crystal; space group; functional; result
ScAl5; Cmmm; r²SCAN; atomic volume 16.8 Å3/atom
Nb3WMo2; Imma; r²SCAN; "minimum Nb–Mo interatomic distance 2.78 Å; minimum Nb–W interatomic distance 2.79 Å"